Calculated properties

| compound | symmetry | method | bulk modulus [GPa] |
|---|---|---|---|
| Al$_3$PtSc$_3$Ge$_2$ | P-62m, hexagonal | r2SCAN | 114 |
| Lu2(CN2)3 | R-3c | r2SCAN | 85 |